Simulation summary

r²SCAN run on Ni1 Te1 Zn1 (space group P4/nmm) finished: ρλ along the c-axis = 49.30 10⁻¹⁶ Ω m²
PBEsol run on Mo1 Si4 Ti1 (space group P4/mmm) finished: ρλ along the c-axis = 21.59 10⁻¹⁶ Ω m²
r²SCAN run on Ge1 Mg1 V1 (space group P4/nmm) finished: ρλ along the c-axis = 85.22 10⁻¹⁶ Ω m²
PBEsol run on YPdAu4 (space group R3m) finished: ρλ along the c-axis = 18.43 10⁻¹⁶ Ω m²
r²SCAN run on molybdenum monophosphide (space group P-6m2) finished: ρλ along the c-axis = 9.185 10⁻¹⁶ Ω m²
PBEsol run on C1 Nb1 Ti1 (space group R-3m) finished: ρλ along the c-axis = 19.00 10⁻¹⁶ Ω m²
r2SCAN+rVV10 run on Pd1 Sc1 Si1 (space group P-6m2) finished: ρλ along the c-axis = 12.23 10⁻¹⁶ Ω m²
r²SCAN run on MgCaRh2Ge2 (space group P4mm) finished: ρλ along the c-axis = 20.32 10⁻¹⁶ Ω m²
r²SCAN run on Ba1 In1 Pd1 Sn2 (space group I4mm) finished: ρλ along the c-axis = 22.53 10⁻¹⁶ Ω m²
PBEsol run on AgNiP (space group I4/mmm) finished: ρλ along the c-axis = 26.21 10⁻¹⁶ Ω m²
r²SCAN run on Ge2 Si2 W1 Zr1 (space group P4mm) finished: ρλ along the c-axis = 29.00 10⁻¹⁶ Ω m²
r²SCAN run on Sc1 Ti1 (space group P-6m2), 1/1 superlattice finished: ρλ along the c-axis = 8.818 10⁻¹⁶ Ω m²